When a neutral P monovacancy (VP) in hexagonal HfRh₆SiP₃ in No. 174 (33-site supercell, all Δμ = 0 relative to the elemental phases) is calculated with PET-OMAD-S (machine-learned potential) (remark: doubtful), the formation energy is 2.74 eV.
We ran SevenNet-0 (machine-learned potential) on tetragonal intermetallic MgLaYAg(110) in No. 99 (5.3 Å thin film) and found that its surface energy is 0.58 J/m².